r2SCAN meta-GGA run on tetragonal BiSeO (I4/mmm, tetragonal) finished: E_f = -0.83 eV atom⁻¹
DFT (PBEsol) run on Lu6AlGaN2 (Fm-3m), on the lattice of Sc6AlGaN2 finished: density of states within about 0.2 eV of the Fermi energy = 0.294 states/eV per atom
HISS+SOC run on monoclinic PbGeO4 (P2_1/c, monoclinic) (remark: doubtful: the cell and its end members may not have kept one structure) finished: mixing enthalpy with respect to Pa-3 PbO2 and Pa-3 GeO2 = 3.861 meV per atom
MS2 run on TaAg3 (P-6m2) finished: cell volume per atom = 17.0 Å³ per atom
HSE06 hybrid DFT run on tetragonal WPd4 (I4/mmm, tetragonal) finished: calculated band gap E_g = 0.00 eV
HSE06 hybrid DFT run on orthorhombic Nb4Ru (Fmmm, orthorhombic) finished: density of states within about 0.2 eV of the Fermi energy = 0.823 states/eV per atom
GAM run on orthorhombic W2Mo (Cmmm, orthorhombic) finished: density of states within about 0.2 eV of the Fermi energy = 0.462 states/eV per atom
PET-OMat-S (machine-learned potential) run on TaTi2Mo5 (I4/mmm) finished: bulk modulus K = 201 GPa
r2SCAN meta-GGA run on tetragonal Ba2O (P4/nmm, tetragonal) (remark: without LO-TO splitting) finished: top zone-centre optical mode = 334 cm-1
PET-OMAD-S (machine-learned potential) run on hexagonal Ba3Si5 (P-62m, hexagonal) finished: cell volume per atom = 27.6 Å³ per atom
DFT (PBEsol) run on hexagonal Ni3Sn (P6_3/mmc, hexagonal) finished: E_f = -0.22 eV atom⁻¹ [measured: formation enthalpy -97.3 kJ/mol (298 K)]
DFT (PBEsol) run on tetragonal RbMg4Sb3 (P4/mmm, tetragonal) (remark: doubtful) finished: static dielectric constant κ = 16.4
HSE12s run on orthorhombic Li3ClI2 (Imm2, orthorhombic), -1.5% (001) biaxial strain finished: calculated band gap E_g = 5.13 eV
MACE-MPA-0 (machine-learned potential) run on orthorhombic Bi2O2Se (bismuth oxyselenide) (Immm, orthorhombic) (remark: without LO-TO splitting) finished: top zone-centre optical mode = 300 cm-1
WC run on tetragonal MgScNO (P4/mmm, tetragonal), -1.2% [001] uniaxial strain finished: energy difference ΔE with respect to the unstrained lattice = 1.440 meV per atom, uniaxial stress σ (positive in tension) = -3.710 GPa
r2SCAN meta-GGA run on Sr2MgAu (Amm2) finished: a = 4.596 angstrom, length of lattice vector b = 4.807 angstrom, unit-cell parameter c = 12.22 angstrom, ρ_calc = 4.878 g/cm^3, average nearest-neighbour interatomic distance = 3.091 angstrom